Computed values

Within DFT-r2SCAN, HfCoGa [No. 189] is found to have a G of 78 GPa and a Young's modulus of elasticity of 200 GPa.